Task: estimate the r2SCAN+rVV10 result for FrAgUSe3 in Cmcm.
Answer: m_e* along c 1.1 m_e and m_e* along a 4.9 m_e

Q: What does DFT-r2SCAN give for PdAgF6 in P-1?
A: The electron effective mass at 28° from the normal to the ac plane is 8.4 m_e, the effective mass m_n* for electrons 39° away from the c axis is 12 m_e and the electron effective mass m* along a direction tilted 40° from the reciprocal axis a* is 18 m_e.

Q: What does DFT-r2SCAN give for Hf2N2Se in P-3m1?
A: The in-plane (ab) electron effective mass is 0.36 m_e and the m_e* along c is 0.71 m_e.

Task: estimate the DFT-r2SCAN result for EuO2 in C2/m.
Answer: electron effective mass along [010] 6.5 m_e and m_e* along a 20 m_e

Q: What does r2SCAN+rVV10 give for Cs2PoS2 in Cmc2_1?
A: The m_e* along a is 0.36 m_e, the m_e* along c is 0.44 m_e and the electron effective mass along [010] is 10 m_e.

Task: estimate the DFT-r2SCAN result for PdAgSbS3 in P2_12_12_1.
Answer: m_e* along a 1.1 m_e, m_e* along c 1.3 m_e and electron effective mass along [010] 1.6 m_e

Q: What does DFT-r2SCAN give for BiYBa2O6 in R-3?
A: The in-plane (ab) electron effective mass is 0.55 m_e and the m_e* along c is 0.57 m_e.

Task: estimate the DFT-r2SCAN result for CrTlCsO4 in P2_1/m.
Answer: electron effective mass along [010] 3.0 m_e, m_e* at 2° from a 5.8 m_e and m_e* at 2° from the ab-plane normal 36 m_e

Task: estimate the r2SCAN+rVV10 result for Sr2OIF in Cmme.
Answer: m_e* along a 0.33 m_e, m_e* along c 0.34 m_e and electron effective mass along [010] 1.4 m_e

Q: What does r2SCAN+rVV10 give for K3TlBr6 in P21/c?
A: The electron effective mass along [010] is 1.5 m_e, the effective mass m_n* for electrons 15° away from the c axis is 1.5 m_e and the electron effective mass m* along a direction tilted 15° from the reciprocal axis a* is 2.0 m_e.

Q: What does r2SCAN+rVV10 give for MgCsP in P4/nmm?
A: The in-plane (ab) electron effective mass is 0.37 m_e and the m_e* along c is 1.4 m_e.

Q: What does r2SCAN+rVV10 give for PaSeCl2 in P2_1/m?
A: The electron effective mass along [010] is 6.3 m_e.

Q: What does r2SCAN+rVV10 give for Sc2LaRb3Se6 in C2/m?
A: The electron effective mass along [010] is 0.66 m_e, the electron effective mass m* along a direction tilted 4° from the reciprocal axis a* is 0.72 m_e and the effective mass m_n* for electrons 4° away from the c axis is 1.0 m_e.

Task: estimate the DFT-r2SCAN result for KVSe2 in R-3m.
Answer: in-plane (ab) electron effective mass 2.0 m_e

Task: estimate the r2SCAN+rVV10 result for LiTl2TaS4 in C2.
Answer: m_e* (⊥ ab) 0.62 m_e, m_e* along a 0.85 m_e and electron effective mass along [010] 1.5 m_e

Task: estimate the r2SCAN+rVV10 result for CsAcSnS3 in P21/m.
Answer: electron effective mass along [010] 0.20 m_e, m_e* at 9° from a 5.9 m_e and m_e* at 9° from the ab-plane normal 13 m_e

Task: estimate the DFT-r2SCAN result for La(OH)S in P21/m.
Answer: electron effective mass along [010] 1.1 m_e, m_e* at 4° from a 1.5 m_e and m_e* at 4° from the ab-plane normal 2.2 m_e

Q: What does r2SCAN+rVV10 give for In2BiCsCl6 in R3?
A: The in-plane (ab) electron effective mass is 2.0 m_e and the m_e* along c is 1.3 m_e.

Q: What does r2SCAN+rVV10 give for C11H11N3O in P2_1?
A: The electron effective mass along [010] is 7.7 m_e and the electron effective mass along an axis tilted 19 degrees from [101] is 13 m_e.

Task: estimate the DFT-r2SCAN result for Sn2Mg2K3Cs in Pm.
Answer: electron effective mass along [010] 0.21 m_e, [10−1]-direction electron mass 0.45 m_e and electron effective mass along an axis tilted 2 degrees from [101] 0.97 m_e

Task: estimate the DFT-r2SCAN result for Tm3PmS6 in P2_1/m.
Answer: electron effective mass along [010] 0.40 m_e, m_e* at 14° from the ab-plane normal 0.90 m_e and m_e* at 14° from a 1.5 m_e

Q: What does DFT-r2SCAN give for Al2CS in I-42d?
A: The in-plane (ab) electron effective mass is 0.28 m_e and the m_e* along c is 0.54 m_e.

Task: estimate the r2SCAN+rVV10 result for PuKGeS3 in P2_1/m.
Answer: electron effective mass along [010] 0.68 m_e, m_e* along a 15 m_e and m_e* (⊥ ab) 47 m_e

Task: estimate the DFT-r2SCAN result for Y2Ti2O7 in Cmc21.
Answer: m_e* along a 1.1 m_e, electron effective mass along [010] 23 m_e and m_e* along c 38 m_e

Task: estimate the DFT-r2SCAN result for CaNa5H7 in Cmcm.
Answer: electron effective mass along [010] 0.36 m_e, m_e* along a 0.93 m_e and m_e* along c 4.5 m_e

Q: What does r2SCAN+rVV10 give for Y3ErTl4S8 in R-3m?
A: The in-plane (ab) electron effective mass is 1.1 m_e and the m_e* along c is 0.67 m_e.

Task: estimate the r2SCAN+rVV10 result for LaAgSnSe3 in P21/m.
Answer: electron effective mass along an axis tilted 4 degrees from [101] 0.56 m_e, electron effective mass along [010] 0.71 m_e and [10−1]-direction electron mass 1.1 m_e

Task: estimate the r2SCAN+rVV10 result for Li2ZnSe2 in P3m1.
Answer: in-plane (ab) electron effective mass 0.16 m_e and m_e* along c 0.24 m_e

Q: What does r2SCAN+rVV10 give for Cs4HSeBr in I4mm?
A: The in-plane (ab) electron effective mass is 0.37 m_e and the m_e* along c is 0.67 m_e.

Task: estimate the DFT-r2SCAN result for KH2PO4 in I-42d.
Answer: in-plane (ab) electron effective mass 0.51 m_e and m_e* along c 0.55 m_e

Q: What does r2SCAN+rVV10 give for NbS2F2 in P-1?
A: The m_e* at 19° from a is 1.2 m_e, the electron effective mass along an axis tilted 11 degrees from [11−1] is 6.4 m_e and the electron effective mass along an axis tilted 17 degrees from [111] is 12 m_e.

Task: estimate the r2SCAN+rVV10 result for ScYSe3 in R3c.
Answer: in-plane (ab) electron effective mass 1.5 m_e and m_e* along c 2.5 m_e